compound; symmetry; system; theory; remark; result
α-Ga2O3; R-3c; Br on O's site; r2SCAN with HSE06 band edges; this method missed its lab check; "most positive stable charge state 1 e; lower end of the stable charge-state range 0.00 e"
alpha-GaN; -; H–Sc complex (H_i–Sc_Ga), charge -1, Cs symmetry, local vibrational mode: the 4th highest of 4, mostly of atoms other than the defect's H, in a phonon gap; DFT (r2SCAN); -; "squared amplitude of the normalized mass-weighted eigenvector on a Sc atom 1.85 Å from the defect H 0.34; largest single-atom fractional contribution to the kinetic energy of the mode among 3 nearby gallium atoms 0.10; fractional contribution of a nearby gallium atom to the kinetic energy of the mode (2nd highest of 3 such contributions) 0.08; mode kinetic energy fraction on the 3rd-largest contributor of 3 nearby Ga atoms 0.08; squared amplitude of the normalized mass-weighted eigenvector on a Ga atom 1.84 Å from the defect H 0.08; squared amplitude of the normalized mass-weighted eigenvector on a Ga atom 1.86 Å from the defect H 0.04"
clean TiN(100); -; "O atom (in C8H10O2Ru; bonded to C, and to Ti of the surface; O-C 1.20 Å, O-surface Ti 2.22 Å) of the adsorbed product of the step Ru(dmbd)(CO)3 → Ru(dmbd)(CO)2* + CO* (dmbd = 2,3-dimethylbutadiene), coverage 0.86 per nm²"; PBEsol ΔSCF on r2SCAN+rVV10 geometries; "its lab check passed, but had no case like this; the product may have lower forms"; O 1s core-level binding energy (CLBE, Fermi-level reference, aligned to one measured peak) 532.36 eV
aqueous [Bi(C2H3N3)(OH)(H2O)4]²⁺; -; "pentagonal pyramidal, singlet, ligand bound by 1 ring N, protonated at ring N; ligand, in any protonation state: 1,2,4-triazole"; ωB97M-V/SMD//B3LYP-D4 with no outer waters; -; "Wiberg bond index between Bi and the ring N of the ligand 0.32; WBI(Bi–OH) 0.74; WBI_min(Bi–OH2) 0.19; max. WBI(Bi–OH2) 0.27"
the gas-phase dissociative ionization e⁻ + GeMe2(OMe) → GeMe(OMe)⁺ + CH3 + 2 e⁻; -; -; ωB97M-V//ωB97X-D3(BJ); not checked against measurements; thermochemical threshold at 0 K 9.73 eV
B-Nb2O5; C2/c; interstitial Mo; G0W0 from r2SCAN + r2SCAN relaxation energies; "a lower state may be missing; less sure for a partly filled d or f shell; the host's gap is unsure; not converged with the cell's size; not checked against measurements"; (0/+) charge transition level above the VBM 3.24 eV
Br⁻ formation from gas-phase CFBr2⁻ by neutral loss of CFBr; -; -; ωB97M-V//ωB97X-D3(BJ); not checked against measurements; dissociation energy at 0 K 0.91 eV
polar orthorhombic (Pca21) Hf0.5Zr0.5O2 with Ce on 18.8% of the cation sites; -; stress-free, one quasi-random Hf13Zr13Ce6O64 cell, uniform polarization reversal with oxygen crossing the cation planes, through Pbcm; DFT (LDA); not checked against measurements; "transition-state energy for polarization switching, relative to the initial polar state 137.1 meV per formula unit; energy difference between the reversed and initial states at fixed dopant positions 2.7 meV per formula unit; P_s along c (ΔP/2) 75.5 μC/cm2"